First-principles data

Formula; Symmetry; Method; Result
Pd2Ag2Al; I4/mmm; r²SCAN; "optical reflectivity R at 450 nm 52 %; optical reflectivity R at 550 nm 69 %; optical reflectivity R at 633 nm 68 %; optical reflectivity R at 650 nm 69 %"
BaIn3Rh; Pnma; r²SCAN; g(E_F) 0.54 per eV per atom